Computed values

Within one-shot HSE06 on r2SCAN+rVV10 orbitals and geometries, an M-phase (P21/c) ZrO₂ (001) film with 6 layers of metal ions and vacuum on both sides (2×1 cell, bare, 2 Sc on Zr sites and 1 O vacancy per 54 Å² cell, dopants in the outermost cation layer) (remark: the same calculation in r2SCAN+rVV10 missed its lab check; the doped film is only metastable with the dopants in the middle; includes a rearrangement of a face with the dopants in the middle) is found to have a segregation energy from the film center, negative if favorable of -0.647 eV per Sc.